Calculated properties

When Ta2NbCN2 (010) (space group #38) (18.5 Å slab) is calculated with PBE, the mean distance to the nearest neighbour is 2.080 Å, the distance between the film's outermost nuclei is 17.54 Å and the shortest distance between two atoms is 1.968 Å. When InGa2PAs2 (11-20) (space group #156) (4.1 Å slab) is calculated with PBE, the mean distance to the nearest neighbour is 2.418 Å, the distance between the film's outermost nuclei is 2.935 Å and the shortest distance between two atoms is 2.311 Å. When intermetallic Co2Cu2Al (110) (space group #44) (4.1 Å slab) is calculated with PBEsol, the mean distance to the nearest neighbour is 2.398 Å, the distance between the film's outermost nuclei is 2.422 Å and the shortest distance between two atoms is 2.269 Å. We ran PBEsol on a thin (110)-oriented layer of intermetallic AuInSn2 (roughly 7 angstroms thick, using the ordered phase's crystallographic axes, outermost indium atoms replaced by copper) and found that its mean distance to the nearest neighbour is 2.771 Å, its height between the outermost atoms is 4.829 Å and its distance from a replaced site to the nearest atom of the rest of the film is 2.655 Å. We ran rev-vdW-DF2 on a thin (100)-oriented layer of GeTe (approx. thickness 12 Å, Sn instead of the outermost Ge) and found that its mean distance to the nearest neighbour is 2.916 Å, its height between the outermost atoms is 9.173 Å and its distance from a replaced site to the nearest atom of the rest of the film is 2.964 Å. We ran PBEsol on Sb2O3 (001) (space group #56) (10.8 Å slab) and found that its mean distance to the nearest neighbour is 2.014 Å, its distance between the film's outermost nuclei is 10.29 Å and its shortest distance between two atoms is 1.963 Å. When 2H-CuInO2 (11-20) (5.0 Å slab) is calculated with PBE, the mean distance to the nearest neighbour is 1.898 Å, the distance between the film's outermost nuclei is 3.337 Å and the shortest distance between two atoms is 1.813 Å. When intermetallic TiCoNiAl (110) (space group #99) (4.1 Å slab) is calculated with PBEsol, the mean distance to the nearest neighbour is 2.394 Å, the distance between the film's outermost nuclei is 2.408 Å and the shortest distance between two atoms is 2.335 Å. When a 2D sheet of manganese zinc chloride MnZnCl4 (space group #12) (2 monolayers) is calculated with rVV10, the mean distance to the nearest neighbour is 2.513 Å, the height between the outermost atoms is 8.597 Å and the mean spacing of the layers is 5.794 Å. When the (101) face of calcium cobalt arsenide CaCo2As2 (space group #139) (7.5 Å slab) is calculated with PBE, the mean distance to the nearest neighbour is 2.410 Å, the distance between the film's outermost nuclei is 6.579 Å and the shortest distance between two atoms is 2.234 Å. We ran LDA on intermetallic AuSn2 (111) (space group #225) (11.5 Å slab) and found that its mean distance to the nearest neighbour is 2.838 Å, its distance between the film's outermost nuclei is 9.405 Å and its shortest distance between two atoms is 2.817 Å. When TaMoCN (11-20) (space group #156) (5.9 Å slab) is calculated with PBE, the mean distance to the nearest neighbour is 2.073 Å, the distance between the film's outermost nuclei is 4.188 Å and the shortest distance between two atoms is 2.024 Å.